First-principles data

ordered Mg₀.₅Cd₀.₅I₂ (#12), two-dimensional crystal, 4 layers
functional: PBE0@PBE
electron affinity χ: 3.33 eV

Ti3Pd5 (P4/mmm), (110) surface, 7.0 Å film
functional: DFT-PBE
workfunction: 4.39 eV

La₂Hf₂O₇ pyrochlore
functional: MACE-MPA-0 (machine-learned potential)
atomic volume: 14.3 Å3/atom

NaSrIn₃P₄ (#215), neutral In vacancy, 36-atom cell, from the pure elements
functional: SevenNet-0+D3(BJ) (machine-learned potential)
E_f: 2.13 eV

ordered InSb₀.₅As₀.₅ (#115)
functional: CHGNet 0.3.0 (machine-learned potential)
highest Gamma-point phonon wavenumber of the calculated cell: 135.9 cm⁻¹
formation energy referenced to the F4̄3m phases of InSb and InAs: 2.123 meV atom⁻¹

PbSnSe2 (R-3m), neutral Li interstitial, 28-atom cell, from the pure elements
functional: revPBE
remark: doubtful: it includes the strain energy of another functional's geometry
E_f: 0.00 eV

Hf₂ZrSe₃Te₃ (#8)
functional: PBE+D3(BJ)
unit-cell parameter a: 14.43 Å
b lattice parameter: 3.800 Å
c-axis lattice parameter: 9.229 Å
theoretical density: 7.340 g/cm³
⟨dNN⟩: 2.729 Å
conventional unit-cell parameter β: 107.2 degrees

phenacite-type Ge₃N₄, (0001) facet, 6.2 Å film
functional: PBE+D3
electron affinity χ: 5.02 eV

MnTiO₃ (#161)
functional: DFT-PBE
remark: not the ground state
magnetic moment per atom: 1.00 Bohr magnetons per atom

MgCdZn4O6 (P1), Ga substituting for Zn (site 4 of 4), 1 in 8
functional: DFT-PBEsol
unit-cell parameter a: 3.284 Å
b lattice parameter: 5.305 Å
c-axis lattice parameter: 8.785 Å
⟨dNN⟩ (dopant site, 4-fold coordination): 1.902 Å
lattice volume change on a per-atom basis: 0.820 %

TiWNi₄ (#12)
functional: DFT-PBE
atomic volume: 12.4 Å3/atom

1T-CrTe₂, two-dimensional crystal, 2 layers
functional: DFT (LDA)
workfunction: 5.25 eV

TiS, (101̄0) surface slab, about 8 Å thick, with Te for the outermost S
functional: WC
magnetic moment per atom: 0.27 Bohr magnetons per atom

CuNiRh₄S₈ (#216)
functional: PET-OMat-S (machine-learned potential)
ΔHf: -0.46 eV atom⁻¹

rock salt MgS, (110) facet, 20.1 Å film
functional: PBEsol+D3(BJ)
VBM depth below vacuum: 5.06 eV

HfPN₃ (#38), Ge on the P site, 1 in 6
functional: DFT-PBEsol
remark: doubtful
total magnetization of the cell: 0.387 Bohr magnetons
maximum local spin moment: 0.022 Bohr magnetons